Simulation summary

- CsNaPb2Br6 (space group R3, #146), neutral native Na interstitial, 30-atom cell, from the pure elements: HSE06 (remark: doubtful: it includes the strain energy of another functional's geometry) defect formation energy -0.17 eV
- Cs2SrPb2Se4 (space group C2/m, #12): r2SCAN mean electron mass 0.39 m_e
- (010)-oriented Sc3FeC4 surface (space group Immm, #71), 10.8 Å film: PET-OMat-S (machine-learned potential) surface energy 2.10 J/m2
- NbV2W9 (space group Immm, #71): r2SCAN density of states within about 0.4 eV of the Fermi level 0.426 states/eV per atom, shear modulus (Hill average) 124.9 GPa, Young's modulus (Hill average) 327.2 GPa, Poisson's ratio (Hill average) 0.310, longitudinal speed of sound in a polycrystal 5.258 km/s, transverse speed of sound in a polycrystal 2.759 km/s
- Zn3S2Se (space group P21, #4), Zn-site B (site 2 of 3), 1 in 12: r2SCAN+rVV10 substitution energy 3.71 eV
- Nb2WMoC4 (space group P3m1), (11-20) surface, 5.9 Å film: HSE06 work function 3.99 eV
- MgPtO3 (space group R3c): PBEsol (remark: doubtful) static permittivity 12.2
- (001)-oriented scheelite lutetium orthoniobate surface, 8.1 Å film: MS1 (remark: doubtful: it includes the strain energy of another functional's geometry) surface energy 0.87 J/m2
- SrRuPF (space group P4/nmm, #129): HSE06 (remark: doubtful: it includes the strain energy of another functional's geometry) energy of formation -2.21 eV/atom
- cupric molybdate-III (space group P-1, #2): OFR2 (remark: not the ground state) density of states within about 0.4 eV of the Fermi level 0.127 states/eV per atom, spin polarisation near the Fermi level -4.61 %, largest spin moment on one atom 0.605 μB
- Ga5N2P2Sb (space group R3m), (11-20) surface, 7.3 Å film: PBEsol electron affinity 4.33 eV
- (11-20)-oriented TiTa2NbMo4 surface (space group R-3m, #166), 6.8 Å film: r2SCAN+SOC (remark: doubtful: it includes the strain energy of another functional's geometry) surface energy 2.75 J/m2